1. monoclinic Ti₃Nb₂V₂ (space group C2/m): r2SCAN-L DOS within ~0.2 eV of EF 1.488 states/eV per atom
2. hexagonal NbNi₃ (space group P6₃/mmc): SevenNet-l3i5 (machine-learned potential) formation energy -0.28 eV atom⁻¹; vs expt.: NbNi3 (δ): formation enthalpy = -130 kJ/mol